1. monoclinic SbIn3S4Te2 [Cm, monoclinic]: PET-MAD-S 1.6 (machine-learned potential) lowest optical phonon at the zone centre (negative if imaginary) 23.88 cm⁻¹
2. cubic NbIrPb [F-43m, cubic]: PET-OMat-S (machine-learned potential) lowest optical phonon at the zone centre (negative if imaginary) 153.9 cm⁻¹
3. FeRuPd2 [P3m1]: SevenNet-l3i5 (machine-learned potential) lowest optical phonon at the zone centre (negative if imaginary) 47.36 cm⁻¹
4. triclinic C22H25Br2NO2S2Pb [P-1, triclinic]: rVV10 lowest optical phonon at the zone centre (negative if imaginary) 19.60 cm⁻¹
5. tetragonal Y2Sc2O [P4/mmm, tetragonal]: MACE-MPA-0 (machine-learned potential) lowest optical phonon at the zone centre (negative if imaginary) 97.96 cm⁻¹
6. SrCuBi [P4/nmm]: r2SCAN lowest optical phonon at the zone centre (negative if imaginary) -29.51 cm⁻¹
7. KPuCO5 [P63/mmc]: r2SCAN (remark: doubtful) lowest optical phonon at the zone centre (negative if imaginary) 47.97 cm⁻¹
8. trigonal Pb3SSe2 [P-3m1, trigonal], (0001)-plane biaxial strain: +0.75%: LDA lowest optical phonon at the zone centre (negative if imaginary) -34.56 cm⁻¹
9. rhombohedral LiBaPb3B3N6 [R-3m, rhombohedral]: PET-MAD-S 1.6 (machine-learned potential) lowest optical phonon at the zone centre (negative if imaginary) -192.9 cm⁻¹
10. orthorhombic Y6CdIn5 [Cmmm, orthorhombic]: MACE-MPA-0 (machine-learned potential) lowest optical phonon at the zone centre (negative if imaginary) 36.13 cm⁻¹
11. monoclinic Sr2GaP2O8F2 [P21/c, monoclinic], (001)-plane biaxial strain: +0.75%: r2SCAN lowest optical phonon at the zone centre (negative if imaginary) 60.57 cm⁻¹
12. CaCuAs [I41md]: MACE-MPA-0 (machine-learned potential) lowest optical phonon at the zone centre (negative if imaginary) 80.15 cm⁻¹